Q: What does HSE06 give for an O atom (bonded to 2 Si at 1.63 to 1.64 Å with an angle of 131°; 3.5 Å from the defect's centre; 1.7 Å into the Si from the interface) at a Si dangling bond (backed by three Si, a model of the Pb1 centre) (charge -1; 0.7 Å into the Si from the interface) in a stack of SiO2 on Si(001) (model 3) (remark: one small model of the interface)?
A: The intrinsic-atomic-orbital (IAO) charge of O (ground state) is -0.92 e.